DFT results

Crystal & Case & Functional & Remark & Result \\
\hline
Mo at the (10-12)[1-210] symmetric tilt grain boundary of hcp Ru & one solute per 0.69 nm² of boundary area & DFT (r2SCAN) & not checked against measurements & free-surface segregation energy from a substitutional site in bulk Ru (negative if bound) (solute left where the cleavage finds it) -0.17 eV \\
layered hexagonal AlN doped with 25 cat% Sc, held flat & ε_xx = ε_yy = +3% referred to the wurtzite phase's (0001) plane, one SQS realization, Al36Sc12N48 & HSE06 on r2SCAN+rVV10 geometries & this method missed its lab check & calculated band gap (counting any defect levels) 2.91 eV \\
the reaction C2H6* → 2 CH3* on Si-terminated PtSi(011) (axes b < a < c) & - & r2SCAN+rVV10//rev-vdW-DF2 & not checked against measurements & reaction energy (each species adsorbed separately) -2.00 eV \\
gas-phase dissociative electron attachment e⁻ + AlH2(OEt) → AlH2⁻ + OEt & - & B2GP-PLYP-D3(BJ)//ωB97X-D3(BJ) & not checked against measurements; a structure keeps a stray imaginary mode & thermochemical threshold energy at 0 K 4.03 eV \\
SiO2/Si(110) & Si atom (bonded to 1 O at 1.87 Å and 3 Si at 2.34 to 2.38 Å; 2.5 Å from the defect's centre; 0.8 Å into the Si from the interface) at interstitial H (charge +1; 1.2 Å into the amorphous SiO2 from the interface) in a stack & PBEsol ΔSCF on HSE06 geometries & atoms' shifts narrowly missed their lab check; one small model of the interface; the frozen core made Si's shifts 12% too large in test molecules & core-level Si 2p binding-energy shift (relative to the mean line inside the Si without the defect) 1.43 eV; initial-state part of the Si 2p shift (relative to the mean line inside the Si without the defect) 1.31 eV; final-state (screening) part of the Si 2p shift (relative to the mean line inside the Si without the defect) 0.12 eV \\
hydrogenated amorphous silicon carbide (SiC:H) with 42% H (modelled as Si40C44H60) & reaction Si-H + HF → Si-F + H2 of one molecule with one Si-H bond, at one 1.49 Å bond picked for a low transition state, with the attacked Si bonded to H at 1.49, C at 1.86, C at 1.90 and C at 1.92 Å, and the leaving H to 1 Si & r2SCAN+rVV10 & this method missed its lab check on reaction energies; the glass is a bond-switching model & free energy of reaction (each gas at 1 bar, with the by-product removed to the gas, 25 °C) -1.49 eV; free energy of reaction (each gas at 1 bar, with the by-product removed to the gas, 400 °C) -1.42 eV; free energy of reaction (each gas at 1 bar, with the by-product removed to the gas, 900 °C) -1.35 eV \\
bare (110) face of RuAl & surface Ru atom (bonded to 6 Al and 4 Ru, and to 2 C of the adsorbate; 0.1 Å above the adsorbate-free surface's top heavy atom) beside intact adsorbed acetylacetone (enol), coverage = 1.00/nm2 & r2SCAN+rVV10 & - & shortest bond length Ru-Al 2.49 Å; longest bond length Ru-Al 2.79 Å; shortest bond length Ru-Ru 2.91 Å; longest bond length Ru-Ru 3.08 Å; bond length Ru-C (to the adsorbate) 2.16 Å \\
amorphous phase of In-Ga-Zn-O with 2:1:3 cation stoichiometry & O atom (bonded to 1 In, 1 Ga and 2 Zn; 3.70 Å from the defect) at interstitial H (charge -1; as H on metal; nearest metals Zn at 1.7 Å, In at 2.0 Å, Zn at 3.0 Å, In at 3.0 Å and Zn at 3.5 Å) & DFT (r2SCAN) & not checked against measurements; a learned potential made the glass; usually not the lowest form at this charge; without the cell's charged background, about 0.2 eV higher per unit of positive charge; with the core hole its sign may differ & initial-state O 1s binding-energy shift (relative to its element's mean in the defect-free film) 0.56 eV; initial-state O 1s binding-energy shift (relative to the same atom without the defect) -0.07 eV \\
aqueous cleavage of the Ge-S bond of Ge(OH)3-SGeH3 (a cluster model of sulfur-passivated germanium) by HF with H3O⁺ & with 3 extra water molecules treated explicitly, 1 mol L⁻¹ preassembled etchant, via an associative pathway & ωB97M-V/C-PCM//B3LYP-D4 & this method missed its lab check; the change with temperature is unreliable & log10 of the Eyring rate per bond in s⁻¹ (80 °C, 1 mol/L of preassociated etchant) 0.6 \\
K–Hf pair (neutral atoms, isolated) & energies in the center-of-mass system, collision at zero impact parameter, lowest state found & scalar-relativistic Hartree-Fock & not checked against measurements & distance of closest approach (at 300 eV) 0.841 Å; distance of closest approach (at 1000 eV) 0.599 Å; distance of closest approach (at 3000 eV) 0.4263 Å \\
an adlayer of N(CH3)2 on Al-terminated γ-TiAl(110) & 1.37 nm² cell & rev-vdW-DF2 & not checked against measurements; the surface itself rearranges; at best metastable in rev-vdW-DF2; may be far too high, as forms that rebuild the surface were set aside & mean formation energy per adsorbate (7.3 per nm², against CH4(g), NH3(g) and H2(g)) 2.07 eV \\
freestanding (100)-oriented monoclinic Hf0.5Zr0.5O2 (P21/c) thin film with a thickness of 6 cation layers & alternating planes of hafnium and zirconium, uptake of 2 H2O per 27 Å² cell on each face & HSE06 on r2SCAN+rVV10 geometries & not checked against measurements; sensitive to the arrangement of H & magnitude of the difference between its faces' vacuum levels 0.00 eV; change in ionisation energy from the bare film (from the bulk band edge, mean of both faces) -1.06 eV \\
electron-impact ion-pair formation from gas-phase NbO2Cl giving NbOCl⁺ and O⁻ & - & B2GP-PLYP-D3(BJ)//ωB97X-D3(BJ) & not checked against measurements & thermochemical threshold energy at 0 K 13.33 eV \\
Si(100)-(2×1), with one H on each dimer atom & reaction Si-H* + SiH3Cl → Si-SiH2Cl* + H2, 1.18 nm² cell, gas at 10 Pa & transition-state theory on optB88-vdW//r2SCAN+rVV10 & r2SCAN+rVV10 missed its lab check on sticking probabilities; with estimated vibrations & log10 of the net rate per site in s⁻¹, ignoring competing reactions (150 °C) -19.6; log10 of the net rate per site in s⁻¹, ignoring competing reactions (250 °C) -15.5; log10 of the net rate per site in s⁻¹, ignoring competing reactions (350 °C) -12.7; log10 of the net rate per site in s⁻¹, ignoring competing reactions (450 °C) -10.7 \\
gas-phase reaction Ni(CO)4 → Ni(CO)3 + CO & - & ωB97M-V//PBE0-D3(BJ) & this method missed its lab check; unsure, as CCSD(T) disagrees & reaction enthalpy at 298 K 95.4 kJ/mol \\
reaction Ir(acac)3* → Ir(acac)2* + acac* on Al/Ir-terminated IrAl(110) & acac: acetylacetonate & optB88-vdW//rev-vdW-DF2 & the same calculation in rev-vdW-DF2 missed its lab check; DFT didn't follow the whole path & activation barrier from the adsorbed reactant 0.80 eV; energy of the transition state relative to the gas-phase reactant -0.65 eV \\